{"formula": "second intermediate in the aqueous cleavage of the Si-O bond of Si(OH)-O at a bridgehead of the cage Si(OSiH2O)3SiH (a cluster model of SiO2) by acid hydrolysis with H3O⁺", "case": "3 further explicit waters, etchant at 1 mol/L, associative path; at this point: adduct", "xc": "B3LYP-D4/C-PCM", "Si(central)–O(leaving) bond length [Å]": 1.930}
{"formula": "fourth transition state in the aqueous cleavage of the Si-O bond of Si(OSiH3)F2-OSiH3 (a cluster model of SiO2) by water", "case": "3 further explicit waters, in pure water, associative path; at this point: Si-O breaks", "xc": "B3LYP-D4/C-PCM", "Si(central)–O(leaving) bond length [Å]": 2.248, "magnitude of the imaginary wavenumber [cm-1]": 148}
{"formula": "first transition state in the aqueous cleavage of the Si-O bond of Si(OH)2-O in the ring Si(OH)2O(SiH2O)2 (a cluster model of strained SiO2) by water", "case": "3 further explicit waters, in pure water, associative path; at this point: Si-O forms", "xc": "B3LYP-D4/C-PCM", "Si(central)–O(leaving) bond length [Å]": 1.648, "magnitude of the imaginary wavenumber [cm-1]": 97, "bond-forming Si–O distance [Å]": 2.237, "angle between the forming bond and the leaving-group bond [°]": 83}
{"formula": "first intermediate in the aqueous cleavage of the Si-O bond of Si(OH)2-O in the ring Si(OH)2O(SiH2O)4 (a cluster model of SiO2) by water (helped by H3PO4)", "case": "3 further explicit waters, etchant at 1 mol/L, associative path; at this point: adduct", "xc": "B3LYP-D4/C-PCM", "Si(central)–O(leaving) bond length [Å]": 1.649}
{"formula": "intermediate in the aqueous cleavage of the Si-O bond of Si(OH)3-OSiH3 (a cluster model of SiO2) by acid hydrolysis with H3O⁺", "case": "3 further explicit waters, etchant at 1 mol/L, associative path; at this point: adduct", "xc": "B3LYP-D4/C-PCM", "Si(central)–O(leaving) bond length [Å]": 1.868}
{"formula": "intermediate in the aqueous cleavage of the Si-O bond of SiF3-OSi(OH)F2 (a cluster model of SiO2) by acid hydrolysis with H3O⁺", "case": "3 further explicit waters, etchant at 1 mol/L, associative path; at this point: adduct", "xc": "B3LYP-D4/C-PCM", "Si(central)–O(leaving) bond length [Å]": 1.643}
{"formula": "reaction of SiCl4 with CH3OH to form SiCl3OCH3 and HCl in the gas phase", "xc": "ωB97X-D3(BJ)", "d(Si–O) of the new bond in the first product [Å]": 1.61, "first-product Mayer bond order for the newly created Si–O bond": 1.29, "Hirshfeld charge of Si in the first product [e]": 0.40, "newly formed H–Cl bond distance in product 2 [Å]": 1.28, "BO_Mayer(H–Cl) of the new bond in product 2": 0.99}
{"formula": "Si(OH)2F–OSiH3 in aqueous solution", "case": "initial state, bond at the dash not yet attacked", "xc": "B3LYP-D4/C-PCM", "Si(central)–O(leaving) bond length [Å]": 1.601}
{"formula": "first transition state in the aqueous cleavage of the Si-O bond of Si(OH)3-OTi(OH)3 (a cluster model of a silicate of Ti) by HF", "case": "3 further explicit waters, etchant at 1 mol/L, associative path; at this point: Si-F forms", "xc": "B3LYP-D4/C-PCM", "Si(central)–O(leaving) bond length [Å]": 1.655, "magnitude of the imaginary wavenumber [cm-1]": 177, "bond-forming Si–F distance [Å]": 2.116, "angle between the forming bond and the leaving-group bond [°]": 84}
{"formula": "fifth transition state in the aqueous cleavage of the Si-O bond of SiF3-OB(OH)3⁻ (a cluster model of borosilicate glass) by H3PO4", "case": "3 further explicit waters, etchant at 1 mol/L, associative path; at this point: Si-O breaks", "xc": "B3LYP-D4/C-PCM", "Si(central)–O(leaving) bond length [Å]": 2.450, "magnitude of the imaginary wavenumber [cm-1]": 60}
{"formula": "first intermediate in the aqueous cleavage of the Si-O bond of Si(OH)3-OGa(OH)2(H2O) (a cluster model of a silicate of Ga) by water", "case": "3 further explicit waters, in pure water, associative path; at this point: adduct", "xc": "B3LYP-D4/C-PCM", "Si(central)–O(leaving) bond length [Å]": 1.775}
{"formula": "fourth intermediate in the aqueous cleavage of the Si-O bond of SiF3-OAs(OH)2 (a cluster model of arsenic-doped oxide) by OH⁻", "case": "3 further explicit waters, etchant at 1 mol/L, associative path; at this point: adduct", "xc": "B3LYP-D4/C-PCM", "Si(central)–O(leaving) bond length [Å]": 1.894}
{"formula": "fourth transition state in the aqueous cleavage of the Si-O bond of Si(OH)F2-OSi(OH)3 (a cluster model of SiO2) by acid hydrolysis with H3O⁺", "case": "3 further explicit waters, etchant at 1 mol/L, associative path; at this point: Si-O breaks", "xc": "B3LYP-D4/C-PCM", "Si(central)–O(leaving) bond length [Å]": 2.212, "magnitude of the imaginary wavenumber [cm-1]": 133}
{"formula": "second transition state in the aqueous cleavage of the Si-O bond of SiH(OSiH3)2-OSiH3 (a cluster model of hydrogen silsesquioxane) by F⁻", "case": "3 further explicit waters, etchant at 1 mol/L, associative path; at this point: Si-O breaks", "xc": "B3LYP-D4/C-PCM", "Si(central)–O(leaving) bond length [Å]": 2.550, "magnitude of the imaginary wavenumber [cm-1]": 56}
{"formula": "first intermediate in the aqueous cleavage of the Si-O bond of Si(OH)F2-OSiH3 (a cluster model of SiO2) by H2O2 (keeping its O-O bond)", "case": "3 further explicit waters, etchant at 1 mol/L, associative path; at this point: adduct", "xc": "B3LYP-D4/C-PCM", "Si(central)–O(leaving) bond length [Å]": 1.652}
{"formula": "first transition state in the aqueous cleavage of the Si-O bond of Si(OH)2-O in the ring Si(OH)2O(SiH2O)3 (a cluster model of SiO2) by F⁻", "case": "3 further explicit waters, etchant at 1 mol/L, associative path; at this point: Si-F forms", "xc": "B3LYP-D4/C-PCM", "Si(central)–O(leaving) bond length [Å]": 1.643, "magnitude of the imaginary wavenumber [cm-1]": 142, "bond-forming Si–F distance [Å]": 2.153, "angle between the forming bond and the leaving-group bond [°]": 82}
{"formula": "third transition state in the aqueous cleavage of the Si-O bond of Si(OH)3-OH by HF with acetic acid", "case": "3 further explicit waters, etchant at 1 mol/L, its parts already together, associative path; at this point: Si-O breaks", "xc": "B3LYP-D4/C-PCM", "Si(central)–O(leaving) bond length [Å]": 2.221, "magnitude of the imaginary wavenumber [cm-1]": 142}
{"formula": "first transition state in the aqueous cleavage of the Si-O bond of Si(CH3)3-OSiH3 (a cluster model of a low-k organosilicate) by HF2⁻", "case": "3 further explicit waters, etchant at 1 mol/L, associative path; at this point: Si-F forms", "xc": "B3LYP-D4/C-PCM", "Si(central)–O(leaving) bond length [Å]": 1.807, "magnitude of the imaginary wavenumber [cm-1]": 114, "bond-forming Si–F distance [Å]": 2.279, "angle between the forming bond and the leaving-group bond [°]": 173}
{"formula": "first transition state in the aqueous cleavage of the Si-O bond of Si(OSiH3)2(CH3)-OSiH3 (a cluster model of a low-k organosilicate) by water (helped by H3PO4)", "case": "3 further explicit waters, etchant at 1 mol/L, associative path; at this point: Si-O forms and 2 H transfers", "xc": "B3LYP-D4/C-PCM", "Si(central)–O(leaving) bond length [Å]": 1.874, "magnitude of the imaginary wavenumber [cm-1]": 541, "bond-forming Si–O distance [Å]": 1.905, "angle between the forming bond and the leaving-group bond [°]": 176}
{"formula": "transition state in the aqueous cleavage of the Si-O bond of Si(CH3)3-OSi(OH)3 (a cluster model of a silylated oxide or low-k film) by two HF", "case": "3 further explicit waters, etchant at 1 mol/L, its parts already together, direct path with no adduct; at this point: Si-F forms, Si-O breaks and 5 H transfers", "xc": "B3LYP-D4/C-PCM", "Si(central)–O(leaving) bond length [Å]": 2.059, "magnitude of the imaginary wavenumber [cm-1]": 155, "bond-forming Si–F distance [Å]": 1.851, "angle between the forming bond and the leaving-group bond [°]": 177}
{"formula": "third transition state in the aqueous cleavage of the Si-O bond of Si(OH)3-OZr(OH)3 (a cluster model of a silicate of Zr) by water (helped by H3PO4)", "case": "3 further explicit waters, etchant at 1 mol/L, associative path; at this point: Si-O breaks", "xc": "B3LYP-D4/C-PCM", "Si(central)–O(leaving) bond length [Å]": 2.224, "magnitude of the imaginary wavenumber [cm-1]": 177}
{"formula": "third transition state in the aqueous cleavage of the Si-O bond of Si(OSi(OH)3)(OH)2-OSi(OH)3 (a cluster model of SiO2) by HF", "case": "3 further explicit waters, etchant at 1 mol/L, associative path; at this point: Si-O breaks", "xc": "B3LYP-D4/C-PCM", "Si(central)–O(leaving) bond length [Å]": 2.260, "magnitude of the imaginary wavenumber [cm-1]": 138}
{"formula": "gas-phase reaction Si(CH3)3(OCH3) + Si(OH)3(Si(OH)3) → Si(CH3)3(Si(OH)3) + Si(OH)3(OCH3)", "case": "second reactant: a molecular model of an oxygen vacancy, which is an Si-Si bond; surface modeled: silica", "xc": "ωB97X-D3(BJ)", "reacting Si-O bond length in reactant 1 [Å]": 1.66, "first-reactant Mayer bond order for the Si–O bond that undergoes reaction": 1.12, "atomic charge of Si in the first reactant from Hirshfeld population analysis [e]": 0.43, "length of the reacting Si–Si bond in the second reactant [Å]": 2.32, "MBO(Si–Si) for the reacting bond in the second reactant": 0.88, "reaction-site Si charge in the second reactant from Hirshfeld population analysis [e]": 0.42}
{"formula": "second intermediate in the aqueous cleavage of the Si-O bond of SiF3-OSiH3 (a cluster model of SiO2) by water (helped by H2PO4⁻)", "case": "3 further explicit waters, etchant at 1 mol/L, associative path; at this point: adduct", "xc": "B3LYP-D4/C-PCM", "Si(central)–O(leaving) bond length [Å]": 1.672}